DFT results

## Cs2LiBiCl6 (space group Fm-3m)
r²SCAN+rVV10 results
number of 5p electrons per cesium atom in filled states: 6.0
occupied Cs 5p band center relative to the valence band maximum: -6.35 eV
number of 6s electrons per bismuth atom in filled states: 2.0
occupied Bi 6s band center relative to the valence band maximum: -8.76 eV
number of 6p electrons per bismuth atom in filled states: 1.8
number of 3p electrons per chlorine atom in filled states: 5.6

## Ag2Au4Ga (space group Cmmm)
DFT-r2SCAN results
number of 4d electrons per silver atom in filled states: 9.9
band center ε_4d − E_F of occupied Ag states: -4.52 eV
number of 5d electrons per gold atom in filled states: 9.7
band center ε_5d − E_F of occupied Au states: -4.75 eV
number of 4s electrons per gallium atom in filled states: 1.4
band center ε_4s − E_F of occupied Ga states: -7.04 eV

## AsPoBr (space group P3m1)
r²SCAN+rVV10 results
number of 4s electrons per arsenic atom in filled states: 1.9
occupied As 4s band center relative to the valence band maximum: -10.47 eV
number of 4p electrons per arsenic atom in filled states: 2.9
number of 6p electrons per polonium atom in filled states: 3.7
occupied Po 6p band center relative to the valence band maximum: -3.15 eV
number of 4p electrons per bromine atom in filled states: 5.4

## TiTa3Ge2C2 (space group P3m1)
DFT-r2SCAN results
number of 4p electrons per germanium atom in filled states: 2.9
band center ε_4p − E_F of occupied Ge states: -3.52 eV
number of 2p electrons per carbon atom in filled states: 3.3
band center ε_2p − E_F of occupied C states: -4.82 eV

## K3La3ZrS8 (space group R-3m)
r²SCAN+rVV10 results
number of 3p electrons per sulfur atom in filled states: 4.9
occupied S 3p band center relative to the valence band maximum: -1.21 eV

## Pr2Mn3Sb4S12 (space group P-1)
DFT-r2SCAN results
number of 5d electrons per praseodymium atom in filled states: 1.8
number of 3d electrons per manganese atom in filled states: 5.3
occupied Mn 3d band center relative to the valence band maximum: -2.79 eV
number of 5s electrons per antimony atom in filled states: 1.9
occupied Sb 5s band center relative to the valence band maximum: -8.41 eV
number of 5p electrons per antimony atom in filled states: 2.3

## Tl2BeSnSe4 (space group I-4)
r²SCAN+rVV10 results
number of 4p electrons per selenium atom in filled states: 4.5
occupied Se 4p band center relative to the valence band maximum: -2.41 eV

## Hf2NiAs (space group P2_1/m)
DFT-r2SCAN results
number of 5d electrons per hafnium atom in filled states: 3.1
band center ε_5d − E_F of occupied Hf states: -2.43 eV
number of 3d electrons per nickel atom in filled states: 8.7
band center ε_3d − E_F of occupied Ni states: -2.48 eV
number of 4s electrons per arsenic atom in filled states: 1.5
band center ε_4s − E_F of occupied As states: -12.41 eV

## Rb4SbBr (space group C2/c)
r²SCAN+rVV10 results
number of 4p electrons per rubidium atom in filled states: 6.0
occupied Rb 4p band center relative to the valence band maximum: -12.34 eV
number of 5s electrons per antimony atom in filled states: 1.8
occupied Sb 5s band center relative to the valence band maximum: -7.25 eV
number of 5p electrons per antimony atom in filled states: 4.7
occupied Sb 5p band center relative to the valence band maximum: -0.34 eV

## C10H12N2O5S (space group P21)
r²SCAN+rVV10 results
number of 2p electrons per nitrogen atom in filled states: 4.0
occupied N 2p band center relative to the valence band maximum: -4.96 eV
number of 3p electrons per sulfur atom in filled states: 1.6
occupied S 3p band center relative to the valence band maximum: -7.14 eV

## CaAl4S7 (space group Pmn2_1)
DFT-r2SCAN results
number of 3p electrons per aluminum atom in filled states: 1.6
number of 3p electrons per sulfur atom in filled states: 4.9
occupied S 3p band center relative to the valence band maximum: -2.03 eV

## La4RhPd3 (space group Pmm2)
DFT-r2SCAN results
number of 4d electrons per palladium atom in filled states: 9.2
band center ε_4d − E_F of occupied Pd states: -3.40 eV

## TaCo2B3 (space group Pnma)
DFT-r2SCAN results
number of 5d electrons per tantalum atom in filled states: 3.9
band center ε_5d − E_F of occupied Ta states: -4.25 eV
number of 3d electrons per cobalt atom in filled states: 7.8
band center ε_3d − E_F of occupied Co states: -2.50 eV
number of 2p electrons per boron atom in filled states: 2.6
band center ε_2p − E_F of occupied B states: -5.39 eV

## KCoHfSe3 (space group P2_1/m)
DFT-r2SCAN results
number of 3p electrons per potassium atom in filled states: 6.0
occupied K 3p band center relative to the valence band maximum: -14.63 eV
number of 3d electrons per cobalt atom in filled states: 7.7
occupied Co 3d band center relative to the valence band maximum: -2.12 eV
number of 5d electrons per hafnium atom in filled states: 2.8
number of 4p electrons per selenium atom in filled states: 4.8

## NH4In(C2O4)2·2H2O (space group P6_222)
r²SCAN+rVV10 results
number of 2p electrons per nitrogen atom in filled states: 4.2
occupied N 2p band center relative to the valence band maximum: -6.31 eV
number of 1s electrons per hydrogen atom in filled states: 0.4
occupied H 1s band center relative to the valence band maximum: -6.43 eV
number of 5s electrons per indium atom in filled states: 0.6
occupied In 5s band center relative to the valence band maximum: -6.10 eV

## YSc3As4 (space group Cmmm)
DFT-r2SCAN results
number of 4d electrons per yttrium atom in filled states: 2.0
number of 3d electrons per scandium atom in filled states: 1.7
number of 4s electrons per arsenic atom in filled states: 1.6
band center ε_4s − E_F of occupied As states: -10.60 eV
number of 4p electrons per arsenic atom in filled states: 4.1
band center ε_4p − E_F of occupied As states: -2.53 eV

## AgCu2NbSe4 (space group P-42m)
r²SCAN+rVV10 results
number of 4d electrons per silver atom in filled states: 9.8
occupied Ag 4d band center relative to the valence band maximum: -4.04 eV
number of 3d electrons per copper atom in filled states: 9.7
occupied Cu 3d band center relative to the valence band maximum: -2.33 eV
number of 4d electrons per niobium atom in filled states: 4.2
occupied Nb 4d band center relative to the valence band maximum: -3.12 eV

## TlPtF6 (space group R-3)
DFT-r2SCAN results
number of 2p electrons per fluorine atom in filled states: 5.5
occupied F 2p band center relative to the valence band maximum: -3.93 eV

## antiperovskite Ni3InN
DFT-r2SCAN results
number of 3d electrons per nickel atom in filled states: 8.8
band center ε_3d − E_F of occupied Ni states: -2.08 eV
number of 5s electrons per indium atom in filled states: 1.2
band center ε_5s − E_F of occupied In states: -7.26 eV
number of 5p electrons per indium atom in filled states: 2.4
band center ε_5p − E_F of occupied In states: -4.04 eV

## Y4HfIn5 (space group P4/mmm)
DFT-r2SCAN results
number of 4d electrons per yttrium atom in filled states: 2.1
band center ε_4d − E_F of occupied Y states: -2.06 eV
number of 5d electrons per hafnium atom in filled states: 3.1
band center ε_5d − E_F of occupied Hf states: -1.88 eV
number of 5s electrons per indium atom in filled states: 1.1
band center ε_5s − E_F of occupied In states: -6.03 eV

## C15H10F5NO (space group Cc)
r²SCAN+rVV10 results
number of 2p electrons per nitrogen atom in filled states: 3.7
occupied N 2p band center relative to the valence band maximum: -5.55 eV
number of 2p electrons per fluorine atom in filled states: 5.2
occupied F 2p band center relative to the valence band maximum: -6.40 eV

## Na2W2O7 (space group Cmce)
DFT-r2SCAN results
number of 5d electrons per tungsten atom in filled states: 3.1
occupied W 5d band center relative to the valence band maximum: -3.48 eV
number of 2p electrons per oxygen atom in filled states: 4.8
occupied O 2p band center relative to the valence band maximum: -1.87 eV

## La2Y3Co (space group P-1)
DFT-r2SCAN results
number of 5d electrons per lanthanum atom in filled states: 2.4
band center ε_5d − E_F of occupied La states: -1.01 eV
number of 4f electrons per lanthanum atom in filled states: 0.1
band center ε_4f − E_F of occupied La states: -0.75 eV
number of 4d electrons per yttrium atom in filled states: 2.0
band center ε_4d − E_F of occupied Y states: -1.21 eV

## RbGa3P6O20 (space group C2221)
DFT-r2SCAN results
number of 3p electrons per phosphorus atom in filled states: 1.1
occupied P 3p band center relative to the valence band maximum: -5.32 eV
number of 2p electrons per oxygen atom in filled states: 5.0
occupied O 2p band center relative to the valence band maximum: -2.76 eV